Calculated properties

crystal; symmetry; system; theory; remark; result
ordered Hg0.2Zn0.8Se0.4Te0.6; R3m; -; DFT-LDA; doubtful: it includes the strain energy of another functional's geometry; formation enthalpy -0.36 eV per atom
CdCN2; R-3m; strained +1.5% in shear between [0001] and [11-20]; PET-OMat-S (machine-learned potential); -; lowest q = 0 optical phonon frequency ν_opt (minus sign if imaginary) 173.9 cm^-1
PdIn2; Fm-3m; -; PET-OMAD-S (machine-learned potential); -; mean atomic volume 21.4 Å^3/atom
BaIrGe2; R-3m; -; HSE; -; mean atomic volume 22.9 Å^3/atom
CuAuGaBO4; I-4; -; GGA-PBEsol; -; formation enthalpy -1.20 eV per atom
Ra2LaMoO6; Fm-3m; -1.5% biaxial strain in the (001) plane; r²SCAN; -; lowest q = 0 optical phonon frequency ν_opt (minus sign if imaginary) -60.98 cm^-1
FeB-type TiSi; Pnma; +2.25% shear strain between [100] and [010]; CHGNet 0.3.0 (machine-learned potential); without LO-TO splitting; highest Γ-point phonon frequency 359 cm^-1
Li2SrSiO4; I-42m; -; AM05; doubtful: it includes the strain energy of another functional's geometry; formation enthalpy -2.65 eV per atom
V3Zn6Al2Ga; C2/m; under an applied pressure of 8 GPa; PET-OMAD-S (machine-learned potential); -; lowest q = 0 optical phonon frequency ν_opt (minus sign if imaginary) 124.1 cm^-1
TaAgZnIn; P4mm; at the lattice parameters of ZrAgZnIn; GGA-PBEsol; -; "electronic density of states near the Fermi level (within about 0.2 eV) 0.352 states/eV per atom; ⟨v_F⟩ 5.044 10⁵ m/s"
ordered TiS0.5Se1.5; P-1; -; r2SCAN+rVV10; -; lowest q = 0 optical phonon frequency ν_opt (minus sign if imaginary) 49.70 cm^-1
Ba2CaTe3; P-3m1; -; AM05; -; computed electronic band gap 1.52 eV
K2SnSeTe; P21/m; -; DFT-LDA; -; mean atomic volume 36.2 Å^3/atom
ordered LiScS0.5Te1.5; C2; -; optB88-vdW; doubtful; harmonic mean of the directional hole effective masses 2.268 m₀
Sc2PdZn; Immm; -; r²SCAN; -; electronic density of states near the Fermi level (within about 0.4 eV) 0.630 states/eV per atom
YAgSSe; Cmm2; +0.75% uniaxial strain along [010]; WC; -; computed minimum direct band gap 0.828 eV
Ba2CuNiO4; C2/m; -1% biaxial strain in the (001) plane; SCAN0; -; largest atomic spin magnetic moment 0.683 μ_B
LiICl2; P63/mmc; -; r²SCAN; doubtful; "⟨ε_∞⟩ 3.663; orientationally averaged refractive index in the long-wavelength limit 1.914"
Zr2TiS3H3Cl3; Cm; -; MACE-MPA-0+D3(BJ) (machine-learned potential); -; lowest q = 0 optical phonon frequency ν_opt (minus sign if imaginary) 121.0 cm^-1
Ni2AuZn3; P4/mmm; -; HSE; -; formation enthalpy -0.24 eV per atom
IrRhPt10; I4/mmm; -; GGA-PBEsol; -; B_0 296 GPa
ordered K0.5Na0.5ZnP; P-3m1; -; SOGGA; -; lowest q = 0 optical phonon frequency ν_opt (minus sign if imaginary) 66.93 cm^-1
PbBrI; R-3m; -; HSE06+D3; -; mean atomic volume 40.6 Å^3/atom
ordered GaAlTe2.5Se0.5; P1; -; HSE; -; mean atomic volume 31.6 Å^3/atom